La_Hf at the 180° domain wall on (100) in polar orthorhombic Hf0.5Zr0.5O2 (space group Pca2_1), with the tetragonal pattern kept and the polar layers in register, cations ordered in planes that alternate along c, charge -1, defect at (0, 0, 0) of the non-polar parent's cell, one defect per 51 Å² of wall, wall moving with oxygen staying in its cation tetrahedron
functional: LDA on r²SCAN+rVV10 geometries
remark: not checked against measurements; the fixed cell favours places midway through a step; depends on the cell's width; no true barrier, as the top lies below an end in this method; uncorrected for its images' field, which can attract the wall
easier-direction activation barrier for a domain-wall step across the defect: -0.004 eV
domain-wall step barrier through the defect, harder direction: 0.000 eV

transition state for N diffusion into Al-terminated RuAl(100), the most weakly bound atom of an adsorbed layer of 9.8 N atoms/nm² (7 per cell), with the others left on the surface, between its most stable site up to 2.15 Å deep and that 2.15 to 4.3 Å deep
functional: rev-vdW-DF2
remark: the saddle leads to a state with another adatom moved
maximum host-atom displacement induced by all N atoms in the cell: 0.99 Å
host-lattice strain energy per cell due to all N atoms: 6.91 eV

loss of one H atom from adsorbed CNHC to the Ni(111) surface, leaving CNC* and H*
functional: rev-vdW-DF2
remark: not checked against measurements
reaction energy E_rxn, non-interacting separate adsorbates: -0.17 eV

gaseous Sn(OH)4, name: tetrahydroxotin
functional: ωB97X-D3(BJ)
zero-point energy: 1.449 eV

gas-phase ion-pair formation e⁻ + AlMe2(O2CH) → AlMe2⁺ + O2CH⁻ + e⁻
functional: r²SCAN-D4//ωB97X-D3(BJ)
remark: not checked against measurements
minimum energy thermochemically required for the reaction at 0 K: 8.72 eV

Si0.5Ge0.5(100)-(2×1) surface, each dimer atom capped by one F, etch step (*Ge)2(*GeF)SiF + F(g) → (*Ge)2SiF2 + *GeF• (F• breaking the Si-Ge dimer bond, from the Si side), at a site where one Si atom starts bonded to F at 1.59, Ge at 2.38, Ge at 2.39, Ge at 2.46 Å, 1.22 nm² cell
functional: rev-vdW-DF2//r²SCAN+rVV10
remark: not checked against measurements; one random arrangement of the alloy
ΔE from the separated reactants to the product: -4.59 eV

pristine GaN(10-10) after adsorption of 4.1 HCl/nm², removal of one surface atom as NH3(g), 0.99 nm² cell
functional: rev-vdW-DF2//r²SCAN+rVV10
remark: not checked against measurements; an upper bound
removal energy of the most easily removed site found, with surface species providing any ligands: 5.68 eV

loss of one O atom from adsorbed HCHO to the W(110) surface, leaving CH2* and O*
functional: harmonic transition-state theory on RPBE//rev-vdW-DF2
lg(k_fwd/s⁻¹) at 200 °C: 10.2
lg(k_fwd/s⁻¹) at 300 °C: 10.7
lg(k_fwd/s⁻¹) at 400 °C: 11.1
log10 of the site-normalized backward rate constant in s⁻¹ at unit coverages, 300 °C: -4.3
log₁₀ of the surface reaction probability per collision from the gas phase at 300 °C: 0.0

CoSi (P213), Mn on Si's site
functional: RPBE
μ_Mn of the defect atom (local, > 0 if aligned with the cell moment): 3.23 μ_B

the gas-phase abstraction AlF3 + CH3 → AlF2 + CH3F
functional: PW6B95-D3(BJ)//ωB97X-D3(BJ)
remark: the same calculation in ωB97M-V missed its lab check on activation energies
enthalpy of the doublet transition state relative to the separated reactants at 298 K: 176.9 kJ/mol

the reaction Al(N(CH3)2)F2* → AlF2* + N(CH3)2* on Al-terminated Al3Ta(110)
functional: r²SCAN+rVV10//rev-vdW-DF2
remark: this method puts whole depositions too far uphill
reaction energy E_rxn, non-interacting separate adsorbates: 0.83 eV

Si(100)-(2×1), with one H on each dimer atom, reaction Si-H* + MoO2Cl2 → Si-Cl* + MoHO2Cl (ligand's swap with surface hydrogen), 1.18 nm² cell
functional: r²SCAN+rVV10
zero-point energy correction to the activation energy from the adsorbed state: -0.02 eV
zero-point vibrational energy (ZPVE) correction to the TS energy, relative to the separated reactants: 0.00 eV
ZPE(adsorbed state before reaction) − ZPE(separated reactants): 0.02 eV
difference in zero-point energy between the separated products and the separated reactants (products minus reactants): -0.02 eV